DFT results

[optB88-vdW//rev-vdW-DF2] reaction Al(hfac)I2* → AlI2* + hfac* on Al-terminated θ-CuAl2(001), hfac: hexafluoroacetylacetonate (remark: the same calculation in rev-vdW-DF2 missed its lab check; an adsorbate has partly split): activation barrier from the adsorbed reactant = 0.67 eV
[rev-vdW-DF2] bond scission of adsorbed HCOO that gives HCO* and O* on molybdenum (110) (remark: this method missed its lab check): activation barrier from the adsorbed reactant = 0.23 eV
[rev-vdW-DF2] *CHOH → *CH + *OH on the Si-terminated (111) facet of CoSi2 (remark: this method missed its lab check): activation barrier from the adsorbed reactant = 0.47 eV
[RPBE//rev-vdW-DF2] CH3OH_ad → CH3_ad + OH_ad on NiSi(010) (Ni/Si-term., b < a < c): activation barrier from the adsorbed reactant = 1.02 eV, energy of the transition state relative to the gas-phase reactant = 0.80 eV
[RPBE//rev-vdW-DF2] the reaction CH3CH(CH3)C(CH3)CH3* → CH3C(CH3)C(CH3)CH3* + H* on Ru(10-11): activation barrier from the adsorbed reactant = 0.03 eV
[RPBE//rev-vdW-DF2] splitting of surface-bound MoI3 into surface-bound MoI2 and one iodine adatom on the molybdenum/silicon-terminated (110) face of tetragonal MoSi2 (remark: the saddle has no imaginary mode on a rigid slab): activation barrier from the adsorbed reactant = 0.57 eV
[RPBE//rev-vdW-DF2] the reaction cyclo[CH(SiH)CHCHCHCH]* → cyclo[CH(Si)CHCHCHCH]* + H* on Si-terminated IrSi(011) (axes b < a < c): activation barrier from the adsorbed reactant = 0.09 eV
[rev-vdW-DF2] Al(CH2CHCH2)(CH3)2* dissociation into Al(CH3)2* and CH2CHCH2* on the Al/Ni-terminated NiAl(110) surface (remark: this method missed its lab check; the saddle has no imaginary mode on a rigid slab): activation barrier from the adsorbed reactant = 0.32 eV, energy of the transition state relative to the gas-phase reactant = -1.03 eV
[optB88-vdW//rev-vdW-DF2] bond scission of adsorbed AlH3I that gives AlH2I* and H* on copper (111) (remark: the same calculation in rev-vdW-DF2 missed its lab check; a bond is so stretched that an adsorbate may be little more than its pieces; the path may not begin at the reactant's pose; the saddle is mainly another motion than the bond's breaking): activation barrier from the adsorbed reactant = 0.02 eV
[optB88-vdW//rev-vdW-DF2] reaction Ni(CH3CH(CH3)NC(CH3)NC(CH3)CH3)(iPr-amd)* → Ni(iPr-amd)* + CH3CH(CH3)NC(CH3)NC(CH3)CH3* on Ni-terminated δ-Ni2Si(100) (axes b < a < c), iPr-amd: N,N'-diisopropylacetamidinate (remark: the same calculation in rev-vdW-DF2 missed its lab check): activation barrier from the adsorbed reactant = 0.19 eV
[RPBE//rev-vdW-DF2] reaction Rh(cyclo[CCHCHCHCH])* → Rh* + cyclo[CCHCHCHCH]* on Si-terminated MnP-type RhSi(011) (axes b < a < c) (remark: the saddle has no imaginary mode on a rigid slab): activation barrier from the adsorbed reactant = 1.59 eV
[optB88-vdW//rev-vdW-DF2] reaction Ti(CH3)2Cp2* → Ti(cyclo[CCHCHCHCH])(CH3)2(Cp)* + H* on Al-terminated Al3Ti(110) precovered with 2.7 CH3CH(CH2)CH3 per nm², simulation cell of 1.87 nm² in the surface plane (remark: the same calculation in rev-vdW-DF2 missed its lab check on clean surfaces' barriers; the program warned about an electronic state; an adsorbed state may be short-lived; it may split as it lands; the barrier may be too high, as the path starts above the reactants' lowest state): activation barrier from the adsorbed reactant = 1.73 eV